| Crystal | Case | Theory | Remark | Transition-state energy relative to that on the clean surface, both referenced to the gas phase [eV] |
|---|---|---|---|---|
| the reaction MoOCl4* → MoOCl3* + Cl* on Mo(321) precovered with 7.2 CO per nm² | 1.11 nm² cell | RPBE//rev-vdW-DF2 | the layer rearranges into a higher form than its reference, and a lower one may exist | 2.82 |
| the reaction CH3CH2I* → CH2CH2I* + H* on Ru(0001) precovered with 1.9 (MeCp) per nm² | 1.59 nm² cell | rev-vdW-DF2 | this method missed its lab check on clean surfaces' barriers; the saddle is mainly another motion than the bond's breaking; the clean surface's cell may differ in width; the clean surface's value is doubtful; further bonds break past the saddle; the top lies below the separated reactants or products | 0.18 |